Computed values

With PET-OMat-S (machine-learned potential), we obtain for CrV4TaO12 in Cmmm, orthorhombic a V/N of 10.7 Å^3/atom.